Pd₆SiSb₂ (10-10) surface (space group P-62m, No. 189), 6.0 Å slab by DFT (LDA) (remark: doubtful: it includes the strain energy of another functional's geometry) => surface energy 1.25 J/m²
Sr2Ca2Mg (space group I4/mmm), (100) surface, 8.3 Å film by DFT-PBEsol => surface energy 0.55 J/m²
Na₂RbCs₃As₂ (11-20) surface (space group P3m1, No. 156), 13.5 Å slab by WC (remark: doubtful: it includes the strain energy of another functional's geometry) => surface energy 0.36 J/m²
SnGeBi₂Se₅ (010) surface (space group Cm, No. 8), 11.6 Å slab by PET-OMAD-S (machine-learned potential) => surface energy 0.16 J/m²
SrPd2Al (space group Pmmn), (010) surface, 6.9 Å film by DFT (r2SCAN) => surface energy 1.12 J/m²
CoNi2Si6 (space group C2/m), (100) surface, 3.8 Å film by DFT-PBEsol => surface energy 1.66 J/m²
orthorhombic CsO₄I (001) surface, 21.6 Å slab by SCAN+rVV10 (remark: doubtful: it includes the strain energy of another functional's geometry) => surface energy 0.17 J/m²
Hf₂CN (001) surface (space group I4₁/amd, No. 141), 9.1 Å slab by DFT-PBEsol => surface energy 1.79 J/m²
ordered Hg₀.₅Zn₀.₅S (100) surface (space group Pmn2₁, No. 31), 9.8 Å slab by r2SCAN+D3(BJ)+SOC (remark: doubtful: it includes the strain energy of another functional's geometry) => surface energy 0.49 J/m²
AlY₄Cl₅ (010) surface (space group C2/m, No. 12), 3.7 Å slab by PET-MAD-S 1.6 (machine-learned potential) => surface energy 0.67 J/m²
RhPSe (110) surface (space group P2₁3, No. 198), 8.2 Å slab by DFT (r2SCAN) => surface energy 1.87 J/m²
TlSe-type InGaSe2 (space group I4/mcm), (100) surface, 12.2 Å film by DFT (r2SCAN) => surface energy 0.17 J/m²
Al₂AgNi (110) surface (space group P4/mmm, No. 123), 8.2 Å slab by DFT-PBEsol => surface energy 1.38 J/m²
CuHf₂Si₄ (001) surface (space group Cmcm, No. 63), 7.3 Å slab by hybrid DFT (HSE06) (remark: doubtful: it includes the strain energy of another functional's geometry) => surface energy 1.94 J/m²
GaZnFe₄ (110) surface (space group C2/m, No. 12), 10.5 Å slab by SevenNet-0 (machine-learned potential) => surface energy 2.07 J/m²
Al₃Fe₄Si (110) surface (space group P4/mmm, No. 123), 7.9 Å slab by DFT (r2SCAN) (remark: doubtful: it includes the strain energy of another functional's geometry) => surface energy 1.80 J/m²
CuPd₃Fe (001) surface (space group Cmcm, No. 63), 7.7 Å slab by PET-OMat-S (machine-learned potential) => surface energy 1.64 J/m²
CuAuZr (11-20) surface (space group P-6m2, No. 187), 11.2 Å slab by hybrid DFT (HSE06) (remark: doubtful: it includes the strain energy of another functional's geometry) => surface energy 1.89 J/m²
MnPt3Cu (space group Cmcm), (001) surface, 5.8 Å film by r2SCAN+rVV10 (remark: not the ground state; doubtful: it includes the strain energy of another functional's geometry) => surface energy 2.40 J/m²
Ni₅Ge (100) surface (space group C2/m, No. 12), 11.0 Å slab by r2SCAN+rVV10 (remark: doubtful: it includes the strain energy of another functional's geometry) => surface energy 2.66 J/m²
Sc₃NO₃ (010) surface (space group P2₁/m, No. 11), 6.3 Å slab by hybrid DFT (HSE06) => surface energy 1.92 J/m²
Ir₄FeRu₄ (101) surface (space group I4/mmm, No. 139), 6.8 Å slab by DFT (r2SCAN) (remark: doubtful) => surface energy 3.13 J/m²
BaPdZnSb2 (space group P4/nmm), (110) surface, 4.8 Å film by PET-MAD-S 1.6 (machine-learned potential) => surface energy 0.62 J/m²
Ir₂HfY (110) surface (space group P4/mmm, No. 123), 6.8 Å slab by DFT (LDA) (remark: doubtful: it includes the strain energy of another functional's geometry) => surface energy 1.96 J/m²